First-principles data

At the a collision-limit estimate on ωB97M-V//PBE0-D3(BJ) level, the gas-phase reaction SbF2 → SbF + F (remark: not checked against measurements) shows a log10 of an upper bound on the high-pressure rate constant in s⁻¹ (200 °C) of -32.9, a log10 of an upper bound on the high-pressure rate constant in s⁻¹ (300 °C) of -24.4 and a log10 of an upper bound on the high-pressure rate constant in s⁻¹ (400 °C) of -18.4. At the harmonic transition-state theory on RPBE//rev-vdW-DF2 level, SiClOCH(CH3)2* → CH3CH(CH3)O* + SiCl* on TiSi2(021) (C49, Si-term., a < c < b) shows a log10 of the forward rate constant in s⁻¹ (200 °C) of 6.0, a log10 of the forward rate constant in s⁻¹ (300 °C) of 7.1, a log10 of the forward rate constant in s⁻¹ (400 °C) of 7.9 and a log10 of the backward rate constant in s⁻¹ (300 °C, per site at unit coverages) of 3.5. According to r²SCAN+rVV10, the reaction EtOH → OEt* + H* (by O-H scission; EtOH = ethanol) on amorphous Al2O3 with 7.2×10¹⁴ OH/cm² (1.11 nm² cell) (remark: one patch of a glass that a learned potential made; the slab has a lower form) has a Bader charge of the reacting Al atom at the transition state of 2.60 e and a Bader charge of the reacting H atom at the transition state of 0.64 e. At the B3LYP-D4/C-PCM with no outer waters level, [Fe(NH3)2(OH)(H2O)2]⁺(aq) (trigonal bipyramidal, quintet) shows a highest harmonic wavenumber of 3836 cm-1. According to ωB97M-V//ωB97X-D3(BJ), the gas-phase formation of Zn(CH3)Cl and CH4 from Zn(CH3)2 and HCl by protonolysis has a reaction enthalpy at 298 K of -157.0 kJ/mol, a Gibbs energy of reaction at 100 °C and 1 bar of -152.1 kJ/mol, a Gibbs energy of reaction at 200 °C and 1 bar of -150.8 kJ/mol, a Gibbs energy of reaction at 300 °C and 1 bar of -149.3 kJ/mol and a Gibbs energy of reaction at 400 °C and 1 bar of -147.7 kJ/mol. At the ωB97M-V/SMD//B3LYP-D4 with no outer waters and a literature proton hydration energy level, the aqueous equilibrium [Sn(OH)4(H2O)2] ⇌ [Sn(OH)5(H2O)]⁻ + H⁺ (remark: this method missed its lab check; the method's mean absolute error on like measurements is 4.1 log units) shows a pKa at 25 °C of 4.7 and a standard Gibbs energy of reaction at 25 °C of 26.9 kJ/mol. At the a collision-limit estimate on PBE0-D3(BJ) level, the gas-phase reaction BMe2(NCO) → BMe2 + NCO (remark: not checked against measurements) shows a log10 of an upper bound on the high-pressure rate constant in s⁻¹ (200 °C) of -43.3, a log10 of an upper bound on the high-pressure rate constant in s⁻¹ (300 °C) of -32.4 and a log10 of an upper bound on the high-pressure rate constant in s⁻¹ (400 °C) of -24.8. At the PBEsol on r²SCAN geometries level, migration of the Ta vacancy in TaN (tantalum nitride) (P-6m2) (self-diffusion) (remark: not checked against measurements; activation energies built on it missed their lab check) shows a migration barrier (in all three dimensions) of 3.86 eV. According to ωB97M-V//ωB97X-D3(BJ), gaseous AsH2(OiPr) (name: isopropoxyarsine) (remark: the ion is at best metastable) has a As 4p share of the extra electron's orbital in the relaxed anion of 68 %, a O 2p share of the extra electron's orbital in the relaxed anion of 18 %, a share of the extra electron's orbital in the relaxed anion that lies outside the free atoms' occupied shells of 7 % and a root-mean-square radius of the extra electron's orbital in the relaxed anion of 2.2 Å. According to HSE06 (partly with r²SCAN force constants) + T-matrix and Boltzmann transport, a substitutional Mg dopant in Si (silicon) (charge -2, no free-carrier scattering, 1e20 defects/cm³) (remark: the same calculation in r2SCAN missed its lab check on dopants that give free carriers) has a mean phonon-defect scattering rate from the force-constant change alone (1 THz) of 0.18 ns⁻¹, a mean phonon-defect scattering rate from the force-constant change alone (1.5 THz) of 0.99 ns⁻¹, a mean phonon-defect scattering rate from the force-constant change alone (2 THz) of 3.8 ns⁻¹, a mean phonon-defect scattering rate from the force-constant change alone (3 THz) of 230 ns⁻¹, a mean phonon-defect scattering rate from the force-constant change alone (4 THz) of 200 ns⁻¹ and a mean phonon-defect scattering rate from the force-constant change alone (6 THz) of 110 ns⁻¹. At the PBEsol + Boltzmann transport level, fcc Ir(100) after random deposition of 4.2 Cl atoms per nm² and a subsequent anneal (mean of 2 samples, 118 Å² surface cell) (remark: the same calculation in r2SCAN missed its lab check) shows a diffuseness 1 - p of electron scattering (share of drift momentum lost, 0 if specular) of 0.708 and an added resistivity times thickness per surface of a thick film of 5.20 μΩ cm nm. According to ωB97X-D3(BJ), gaseous RuH(CO)3⁻ (singlet, anion of: tricarbonylhydridoruthenium) has a Ru-H distance of 1.696 Å, a shortest Ru-C distance (center to ligand) of 1.870 Å, a longest Ru-C distance (center to ligand) of 1.885 Å, a smallest C-Ru-C angle of 95 degrees, a largest C-Ru-C angle of 133 degrees and a smallest C-Ru-H angle of 87 degrees. At the ωB97M-V//ωB97X-D3(BJ) level, the gas-phase dissociation TeMe(SH) → Te(SH) + CH3 (remark: not checked against measurements) shows a bond dissociation energy at 0 K of 2.17 eV. At the HSE06 (partly with r²SCAN force constants) + T-matrix and Boltzmann transport level, the H interstitial in zinc-blende GeSi (F-43m) (ordered model, charge +1, no free-carrier scattering, 1e20 defects/cm³) (remark: the same calculation in r2SCAN missed its lab check on dopants that give free carriers; the real, disordered material conducts heat much less well; rough, as an atom is too loosely held to be harmonic) shows a mean phonon-defect scattering rate (0.5 THz) of 0.0019 ns⁻¹, a mean phonon-defect scattering rate (1 THz) of 0.033 ns⁻¹, a mean phonon-defect scattering rate (1.5 THz) of 0.28 ns⁻¹, a mean phonon-defect scattering rate (2 THz) of 9.6 ns⁻¹, a mean phonon-defect scattering rate (3 THz) of 48 ns⁻¹ and a mean phonon-defect scattering rate (4 THz) of 17 ns⁻¹. According to transition-state theory with Eckart tunneling on PW6B95-D3(BJ)//ωB97X-D3(BJ), the homogeneous gas reaction in which Ru(CO)3 oxidatively adds CH3CH2I to afford Ru(C2H5)I(CO)3 (remark: the same calculation in ωB97M-V missed its lab check on rates; a lower saddle may exist; part of the path wasn't followed, so the barrier may be higher; overstated, as the saddle lies below the reactants; may be far slower at low pressure; backside and radical paths weren't searched) has a log10 of the rate constant in cm³ molecule⁻¹ s⁻¹ (100 °C, high-pressure limit) of -9.6, a log10 of the rate constant in cm³ molecule⁻¹ s⁻¹ (200 °C, high-pressure limit) of -9.7, a log10 of the rate constant in cm³ molecule⁻¹ s⁻¹ (300 °C, high-pressure limit) of -10.2 and a log10 of the rate constant in cm³ molecule⁻¹ s⁻¹ (400 °C, high-pressure limit) of -10.9. According to HSE06 on r²SCAN geometries, a Zn atom (neighbours O at 1.93, 1.99, 2.14 and 2.36 Å; H at 1.77 Å; nearest metal Zn at 2.88 Å; 1.77 Å from the defect) at an O vacancy holding one H (charge +1; as H on metal; the missing O was bonded to 2 In and 1 Zn; nearest metals Zn at 1.8 Å, In at 2.0 Å, In at 2.3 Å, In at 3.3 Å and Zn at 3.5 Å) in amorphous In-Ga-Zn oxide (In:Ga:Zn = 2:1:3) (remark: such values missed their lab check; a learned potential made the glass) has a quadrupole coupling C_Q of ⁶⁷Zn of -19.8 MHz and a field-gradient asymmetry η of 0.58.